Computed values

single carbon adatom on a bare ZrN(100) surface by transition-state theory on RPBE with r2SCAN+rVV10's prefactor (remark: the same calculation in r2SCAN+rVV10 missed its lab check on barriers; the program warned about an electronic state) => adatom hop rate per path along the easy diffusion direction at 25 °C 2e-19 s⁻¹, adatom hop rate per path along the easy diffusion direction at 100 °C 4.4e-13 s⁻¹, adatom hop rate per path along the easy diffusion direction at 250 °C 7.5e-06 s⁻¹, adatom hop rate per path along the easy diffusion direction at 400 °C 0.077 s⁻¹
H monomer on Ir(110) by transition-state theory on r2SCAN+rVV10 with PBEsol's prefactor (remark: this method missed its lab check on barriers; the program warned about an electronic state; the slab's magnetism may be an artefact) => adatom hop rate per path along the easy diffusion direction at 25 °C 1.1e+11 s⁻¹, adatom hop rate per path along the easy diffusion direction at 100 °C 3.2e+11 s⁻¹
single Al atom adsorbed on Pt(111) at a biaxial strain of −3% by transition-state theory on PBEsol (remark: not checked against measurements; probably depends on the cell's size; the prefactor is assumed, and may be tenfold off) => adatom hop rate per path along the easy diffusion direction at 25 °C 2.7e+09 s⁻¹, adatom hop rate per path along the easy diffusion direction at 100 °C 1.6e+10 s⁻¹, adatom hop rate per path along the easy diffusion direction at 250 °C 1.3e+11 s⁻¹, adatom hop rate per path along the easy diffusion direction at 400 °C 4.5e+11 s⁻¹
single Fe atom on bare low-quartz SiO<sub>2</sub>(0001) whose surface is closed by siloxane bridges by transition-state theory on r2SCAN+rVV10 (remark: this method missed its lab check on barriers; a lower route may have been missed; the prefactor is assumed, and may be tenfold off) => adatom hop rate per path along the easy diffusion direction at 25 °C 3.4e+10 s⁻¹, adatom hop rate per path along the easy diffusion direction at 100 °C 1.2e+11 s⁻¹
Mn monomer on Rh(110) by transition-state theory on PBEsol (remark: the same calculation in r2SCAN+rVV10 missed its lab check on barriers) => adatom hop rate per path along the easy diffusion direction at 25 °C 1.2e+06 s⁻¹, adatom hop rate per path along the easy diffusion direction at 100 °C 2.3e+07 s⁻¹, adatom hop rate per path along the easy diffusion direction at 250 °C 6.2e+08 s⁻¹, adatom hop rate per path along the easy diffusion direction at 400 °C 3.9e+09 s⁻¹
single Co adatom on Ag-substituted Mo(110) (Ag in 1/4 of the top layer) by transition-state theory on RPBE with r2SCAN+rVV10's prefactor (remark: not checked against measurements; functionals disagree on its spin; the added element's arrangement is assumed) => adatom hop rate per path along the easy diffusion direction at 25 °C 1.6e-06 s⁻¹, adatom hop rate per path along the easy diffusion direction at 100 °C 0.0078 s⁻¹, adatom hop rate per path along the easy diffusion direction at 250 °C 120 s⁻¹, adatom hop rate per path along the easy diffusion direction at 400 °C 27000 s⁻¹
Nb monomer on Os(0001) by transition-state theory on PBEsol with r2SCAN+rVV10's prefactor (remark: the same calculation in r2SCAN+rVV10 missed its lab check on barriers) => adatom hop rate per path along the easy diffusion direction at 25 °C 3100 s⁻¹, adatom hop rate per path along the easy diffusion direction at 100 °C 190000 s⁻¹, adatom hop rate per path along the easy diffusion direction at 250 °C 2.2e+07 s⁻¹, adatom hop rate per path along the easy diffusion direction at 400 °C 3e+08 s⁻¹
one Ge adatom on TiN(111) fully covered with NH at the bulk-continuation N sites by transition-state theory on RPBE with r2SCAN+rVV10's prefactor (remark: the same calculation in r2SCAN+rVV10 missed its lab check on barriers; an idealized termination) => adatom hop rate per path along the easy diffusion direction at 25 °C 4100 s⁻¹, adatom hop rate per path along the easy diffusion direction at 100 °C 270000 s⁻¹, adatom hop rate per path along the easy diffusion direction at 250 °C 3.2e+07 s⁻¹, adatom hop rate per path along the easy diffusion direction at 400 °C 4.6e+08 s⁻¹